Simulation summary

Task: estimate the HSE06 with spin–orbit coupling result for the CdS₁₋ₓSeₓ (x = 0.8125)/HgₓCd₁₋ₓSe (x = 0.125) heterojunction, pseudomorphic on ZnTe(001).
Answer: electron barrier from the first layer into the second layer -0.190 eV, hole barrier from the first layer into the second layer -0.153 eV, computed E_g(first layer) 1.474 eV and computed E_g(second layer) 1.132 eV

Task: estimate the r2SCAN with HSE06 band edges result for crystalline W₃AlN₄ deposited on HfO₂, with 4.5 O/nm² at the interface (remark: a learned potential made the glass; doubtful).
Answer: Schottky barrier to the valence band 3.606 eV